Calculated properties

r²SCAN+rVV10 run on monoclinic AgBSe2 in No. 5 finished: density = 6.13 g/cm³, energy above competing phases = 44 meV/atom, cohesive energy = 3.85 eV/atom